AlN, point defect Re_{Al}, charge -1, spin 5/2, about C3v symmetry, nucleus: N with 4 Al at 1.89 to 1.90 Å, 3.26 Å from the atom with the most spin by DD-PBE0 on HSE06 geometries => a_iso(¹⁴N) 1.73 MHz, ¹⁴N anisotropic hyperfine constant b (A∥ = a + 2b) 0.28 MHz, ¹⁴N nuclear quadrupole coupling constant -0.11 MHz, net unpaired spin inside the atomic Voronoi polyhedron 0.026 electrons
h-BN in P6_3/mmc, point defect Mg_{B}, at the measured lattice, charge 0, spin 1/2, about C1 symmetry, nucleus: N with 2 B at 1.39 to 1.41 Å and 1 Mg at 1.93 Å, 2.72 Å from the atom with the most spin by DD-PBE0 on HSE06 geometries => a_iso(¹⁴N) 25.9 MHz, ¹⁴N anisotropic hyperfine constant b (A∥ = a + 2b) 9.46 MHz, ¹⁴N nuclear quadrupole coupling constant -1.81 MHz, net unpaired spin inside the atomic Voronoi polyhedron 0.176 electrons
GaN, nearest-neighbor Fe_{Ga}–Li_{Ga} pair, charge 0, spin 5/2, about C1 symmetry, nucleus: N with 1 Fe at 1.85 Å, 2 Ga at 1.95 to 1.96 Å and 1 Li at 2.15 Å, 1.85 Å from the atom with the most spin by DD-PBE0 on HSE06 geometries (remark: the ground state is unsure; may be spin-contaminated) => a_iso(¹⁴N) 2.71 MHz, ¹⁴N anisotropic hyperfine constant b (A∥ = a + 2b) -4.16 MHz, ¹⁴N nuclear quadrupole coupling constant 3.07 MHz, net unpaired spin inside the atomic Voronoi polyhedron -0.184 electrons